{"compound": "YLuO3", "space_group": "R3c", "system": "neutral Lu vacancy, 30-atom cell", "method": "GGA-PBEsol", "total magnetization of the cell [Bohr magnetons]": 3, "largest local spin magnetic moment μ_spin [Bohr magnetons]": 0.683}
{"compound": "Ba2Mg2BiSbH2", "space_group": "P21/m", "method": "MS-PBEl", "theoretical band-gap energy [eV]": 1.03}
{"compound": "monoclinic Sc₃SeTeS", "space_group": "C2/c", "method": "MS0", "mean density of states in a window of roughly ±0.4 eV centred on E_F [states/eV per atom]": 0.524}
{"compound": "hexagonal Sc₂SbTe", "space_group": "P6₃/mmc", "system": "(11-20) surface, 10.2-Å-thick slab", "method": "r²SCAN", "specific surface energy [J m⁻²]": 0.92}
{"compound": "TiRhGe", "space_group": "P63/mmc", "method": "vdW-DF3-opt1", "mean density of states in a window of roughly ±0.2 eV centred on E_F [states/eV per atom]": 0.640}
{"compound": "tetragonal PtAu₂Zn intermetallic", "space_group": "I-4m2", "system": "neutral missing Au atom (site 1 of 2), 32-atom supercell", "method": "HSE06", "mean density of states in a window of roughly ±0.4 eV centred on E_F [states/eV per atom]": 0.224}
{"compound": "monoclinic In₇NP₆", "space_group": "Cm", "method": "HISS", "theoretical maximum bandgap in the neighbourhood of the Fermi energy [eV]": 0.804, "theoretical occupied-unoccupied gap [eV]": 0.804}
{"compound": "cubic Au₄GeSb₃", "space_group": "Pm-3m", "method": "v2-sregTM", "mean density of states in a window of roughly ±0.4 eV centred on E_F [states/eV per atom]": 0.446}
{"compound": "monoclinic SrCF", "space_group": "C2/m", "method": "r2SCAN+rVV10", "average volume per atom [Å³ per atom]": 17.4}
{"compound": "monoclinic Y₂Sc₃SiTe₅", "space_group": "C2/m", "method": "r²SCAN", "theoretical band-gap energy [eV]": 0.00}
{"compound": "trigonal Li₂TeCl₆", "space_group": "P-31m", "system": "neutral missing Li atom, 27-atom supercell, elemental reference states", "method": "LDA", "remark": "doubtful: it includes the strain energy of another functional's geometry", "energy of formation [eV]": 4.40}
{"compound": "tetragonal PdAu₆Cu intermetallic", "space_group": "P4/mmm", "method": "GGA-PBEsol", "mean density of states in a window of roughly ±0.4 eV centred on E_F [states/eV per atom]": 0.322}
{"compound": "hexagonal thallium(I) orthoborate", "space_group": "P6₃/m", "system": "neutral missing Tl atom, 28-atom supercell", "method": "r²SCAN", "average outward relaxation of the first-neighbor shell around the defect [Å]": 0.159, "max. displacement of host atoms [Å]": 0.280}
{"compound": "Mo4S5SeTe2", "space_group": "Pm", "method": "HSE06+D3(BJ)", "theoretical maximum bandgap in the neighbourhood of the Fermi energy [eV]": 0.831, "theoretical occupied-unoccupied gap [eV]": 0.831}
{"compound": "tetragonal Hf₅Ru₄In intermetallic", "space_group": "P4/mmm", "system": "(101) surface, 9.4-Å-thick slab", "method": "WC", "remark": "doubtful: it includes the strain energy of another functional's geometry", "specific surface energy [J m⁻²]": 2.65}
{"compound": "monoclinic PbGeI₄", "space_group": "C2/m", "system": "sheet, layer count 3", "method": "rVV10", "electron affinity (EA) [eV]": 4.14}
{"compound": "Y3Cu2In3", "space_group": "P-62m", "system": "(10-10) surface, 19.4 Å film", "method": "r²SCAN", "mean nearest-neighbour distance [Å]": 2.866, "vertical distance between the film's topmost and bottommost nuclei [Å]": 17.88, "shortest interatomic contact [Å]": 2.704}
{"compound": "monoclinic ordered Ga₀.₆Al₀.₄P₀.₈Sb₀.₂", "space_group": "Cm", "system": "(010) surface, 3.9-Å-thick slab", "method": "HISS", "electron affinity (EA) [eV]": 3.50}
{"compound": "RhNiSi2", "space_group": "P4mm", "system": "Co substituting for Ni, 12.5% Co", "method": "GGA-PBEsol", "mean density of states in a window of roughly ±0.4 eV centred on E_F [states/eV per atom]": 0.446}
{"compound": "InTaO4", "space_group": "Cmmm", "method": "GW (G0W0@r2SCAN)", "theoretical band-gap energy [eV]": 4.20}
{"compound": "calcium tungsten nitride Ca₃W₂N₆", "system": "(101) film, slab thickness of about 8 Å, surface indexed in the ordered cell", "method": "HISS", "theoretical band-gap energy [eV]": 2.08}
{"compound": "tetragonal W₄Rh₅Zn intermetallic", "space_group": "P4/mmm", "method": "AM05", "mean density of states in a window of roughly ±0.4 eV centred on E_F [states/eV per atom]": 0.511}
{"compound": "orthorhombic silver copper gallium sulfide AgCu₂GaS₄", "space_group": "Pmn2₁", "system": "neutral missing Ga atom, 32-atom supercell, elemental reference states", "method": "PET-MAD-S 1.6 (machine-learned potential)", "energy of formation [eV]": 3.71}
{"compound": "rhombohedral AgAl₇ intermetallic", "space_group": "R-3m", "system": "(11-20) surface, 4.3-Å-thick slab", "method": "LDA", "work function [eV]": 4.35}
{"compound": "trigonal ordered Mg₀.₂₅Zn₀.₇₅S₀.₅Se₀.₅", "space_group": "P3m1", "system": "Te atom occupying a S lattice site (site 2 of 4), substituted fraction x = 1/12", "method": "r²SCAN", "substitution energy [eV]": 0.93}
{"compound": "TiPtNiZn", "space_group": "I-4m2", "system": "neutral Zn vacancy, 32-atom cell", "method": "r²SCAN", "remark": "doubtful: the average over energy may be far from the value at the Fermi level itself, and can even change the other way", "mean density of states in a window of roughly ±0.4 eV centred on E_F [states/eV per atom]": 0.457}
{"compound": "orthorhombic BaPbSr₂Hf₂S₈", "space_group": "Amm2", "method": "r²SCAN", "remark": "doubtful: the cell and its end members may not have kept one structure", "BaSrHfS₄–PbSrHfS₄ mixing energy (Cmmm endmembers as reference) [meV/atom]": -3.238}
{"compound": "trigonal cadmium(II) iodide", "space_group": "P-3m1", "system": "sheet, layer count 4", "method": "HSE06+D3", "electron affinity (EA) [eV]": 3.65}
{"compound": "Ti5RhPd4", "space_group": "P4/mmm", "method": "GGA-PBEsol", "mean density of states in a window of roughly ±0.4 eV centred on E_F [states/eV per atom]": 1.150}
{"compound": "tantalum molybdenum selenide TaMoSe₄", "system": "sheet", "method": "r2SCAN+SOC", "electron affinity (EA) [eV]": 5.28}
{"compound": "trigonal NiAgCu₄ intermetallic", "space_group": "P-3m1", "method": "GGA-PBEsol", "lowest q = 0 optical phonon frequency ν_opt (minus sign if imaginary) [cm⁻¹]": 50.73}
{"compound": "tetragonal Hg₂SiS₄", "space_group": "I-42m", "method": "GGA-PBEsol", "average electron effective mass [m0]": 0.19}